Calculated properties

With GGA-PBEsol, we obtain for LiLaSTe (#156) a cell volume per atom of 28.5 Å^3/atom.
Calculations on Mg3MoP4 (#31) (uniaxially strained by +1% along [100], zero transverse strain) with B1WC yield a calculated band gap of 1.41 eV.
Calculations on Y2RuPdZn (Imm2) with HSEsol yield a DOS near E_F (about ±0.2 eV) of 0.425 states/eV per atom.
Calculations on AlPTe3Se (P1) with SevenNet-l3i5 (machine-learned potential) yield a cell volume per atom of 31.8 Å^3/atom.
Calculations on Ti5Ni3 (#123) with GGA-PBEsol yield a cell volume per atom of 13.9 Å^3/atom.
When MgSe (zinc blende, F-43m) is measured, the band gap is 4.05 eV (300 K). With vdW-DF, we obtain for wurtzite magnesium selenide a calculated band gap of 3.05 eV.
Calculations on ordered Hf0.5Ti0.5O2 (#109) (uniaxial strain ε = +2.4% along [001]) with r²SCAN yield a cell volume per atom of 11.6 Å^3/atom.
Calculations on InGa3Al2P6 (#156) with DD-r²SCANH yield a calculated minimum direct band gap of 2.011 eV.
With r²SCAN+SOC, we obtain for Ti4N (#221) (with the lattice vectors of Zr4N) (remark: doubtful: the cells may be in different spin or electronic states, so their differences needn't come from the stated change) a DOS near E_F (about ±0.2 eV) of 1.008 states/eV per atom.
With BEEF-vdW, we obtain for Mo2WN6 (#21) a Voigt–Reuss–Hill shear modulus of 19.34 GPa, an aggregate Young's modulus Y (VRH) of 54.38 GPa, a highest Γ-point phonon frequency of the simulation cell of 1116 cm-1, a WN2–MoN2 mixing energy (P6422 endmembers as reference) of 2.999 meV atom⁻¹, a Poisson's ratio from the Hill-averaged bulk and shear moduli of 0.406 and a speed of sound (longitudinal, polycrystalline) of 5.498 km/s.
Calculations on LaTiO (P4/nmm) with rVV10 yield a speed of sound (shear waves, polycrystal) of 2.806 km/s and an elastic-constant Debye temperature T_D of 354.6 K.
Calculations on Zr4Bi3AsSe4 (#8) with r²SCAN yield a cell volume per atom of 23.9 Å^3/atom.
Calculations on CuSiAsO (#160) with HLE17 yield an electron effective mass of 0.32 m_0.
Calculations on Ti2GeO (#160) with HSE yield a DOS near E_F (about ±0.2 eV) of 0.393 states/eV per atom and a mean Fermi velocity ⟨v_F⟩ of 3.892 10⁵ m/s.
Calculations on Ga4P3Sb (Amm2) with GGA-PBEsol yield a cell volume per atom of 22.1 Å^3/atom.
Calculations on LaCuOSe (lanthanum copper oxyselenide) (#129) with r²SCAN yield a frequency of the lowest Γ-point optical mode (negative values denote imaginary frequencies) of 41.80 cm-1.
With PET-OMat-S (machine-learned potential), we obtain for BGa2As2Sb (#156) an elastic stiffness constant C44 of 39.02 GPa, a Poisson's ratio from the Hill-averaged bulk and shear moduli of 0.227, an empirical Vickers hardness estimate of 6.849 GPa, a speed of sound (longitudinal, polycrystalline) of 4.914 km/s, a speed of sound (shear waves, polycrystal) of 2.920 km/s and an elastic-constant Debye temperature T_D of 343.8 K.
With LDA, we obtain for In3GaAsPSb2 (#8) ((001) in-plane biaxial strain of -0.5%) a total energy per atom referenced to zero strain of 0.415 meV atom⁻¹ and a ⟨σ_∥⟩ (tension positive) of -0.476 GPa.
With HSE, we obtain for Al2B5N6P (#160) ((0001) in-plane biaxial strain of +3%) a calculated minimum direct band gap of 2.246 eV, a total energy per atom referenced to zero strain of 26.87 meV atom⁻¹ and a ⟨σ_∥⟩ (tension positive) of 17.07 GPa.
With HSE, we obtain for BeZn4Se2Te3 (#8) a cell volume per atom of 25.2 Å^3/atom.
Calculations on CaBi2HfO6 (#146) ((0001) in-plane biaxial strain of -3.6%) with GW (G0W0 from r²SCAN) yield a calculated band gap of 4.37 eV.
Calculations on CdFe2SiP (I4mm) with r²SCAN (remark: without LO-TO splitting) yield a top zone-centre optical mode of 470 cm-1.
With OFR2, we obtain for Ti2SiGe (Cmmm) a DOS near E_F (about ±0.2 eV) of 0.589 states/eV per atom.
With HSE, we obtain for W2IrCu (#139) (remark: doubtful: it includes the strain energy of another functional's geometry) an E_f of 0.23 eV/atom.
Calculations on Si5C (#156) ((0001) in-plane biaxial strain of -1.6%) with optPBE-vdW yield a calculated band gap of 0.00 eV.
With MS1, we obtain for RaAl2Br6 (#146) an electron effective mass of 2.19 m_0.
Calculations on YNaO2 (#12) with GGA-PBEsol (remark: doubtful: it relaxed to a cell whose proportions differ from the given one's by over 8%) yield a static k value of 14.5.
With GGA-PBEsol, we obtain for HfGe2 (P6222) (on the lattice of TaGe2) (remark: without LO-TO splitting) a top zone-centre optical mode of 261 cm-1.
With GGA-PBEsol, we obtain for MoWAl (Fmm2) a bulk modulus of 214 GPa.
With GGA-PBEsol, we obtain for InGa2Al2P5 (#119) an elastic stiffness constant C13 of 61.30 GPa, an elastic stiffness constant C33 of 122.5 GPa, an elastic stiffness constant C44 of 57.27 GPa, a Poisson's ratio from the Hill-averaged bulk and shear moduli of 0.268, an empirical Vickers hardness estimate of 6.750 GPa and a speed of sound (longitudinal, polycrystalline) of 6.246 km/s.
With revTPSS, we obtain for BiScO3 (bismuth scandate) (#148) a calculated band gap of 2.38 eV.
With PET-OMat-S (machine-learned potential), we obtain for Li2CdI4 (I-42m) an E_f of -1.08 eV/atom.